{"formula": "AuBi₂Ni", "sg": "P-3m1", "xc": "HSE06", "remark": "doubtful", "mean Fermi speed [10⁵ m/s]": 8.211}
{"formula": "Pb₃Se₂Te", "sg": "P2₁/m", "xc": "BEEF-vdW", "remark": "doubtful: it includes the strain energy of another functional's geometry", "formation energy [eV/atom]": -0.5}
{"formula": "TiZrGe", "sg": "Ima2", "xc": "HSE06", "calculated Eg [eV]": 0.0}
{"formula": "Li₂Nb₂SSe₃", "sg": "P3m1", "case": "ε_[11-20] = +1.5%, uniaxial", "xc": "r²SCAN", "calculated Eg [eV]": 0.7}